Calculated properties

trigonal Rb$_{3}$CaPb$_{2}$Cl$_{9}$ (P$\bar{3}$m1)
functional: r2SCAN+rVV10
Ca–Cl nearest-neighbor distance: 2.67 Å
Pb–Cl nearest-neighbor distance: 2.79 Å
Rb–Cl nearest-neighbor distance: 3.72 Å

CsTl2NpCl8 (P-1)
functional: r2SCAN+rVV10
absolute local spin moment on Np including SOC: 2.58 μB